Task: estimate the r2SCAN meta-GGA result for cleavage along a (001) plane doped with As at Si sites in Mo1 Si2 [I4/mmm] (C11b structure, 2.44 As per nm² or 1 per 4 primitive cells of the plane, neutral cell, cut between atomic planes 1.33 Å apart, with Si outermost on both sides) (remark: not checked against measurements).
Answer: W_sep(with As) − W_sep(pure) per As atom for rigid cleavage -1.62 eV, theoretical cohesive strength for rigid-block separation 32.8 GPa and relative shift of the maximum traction from the pure-crystal value -7.3 %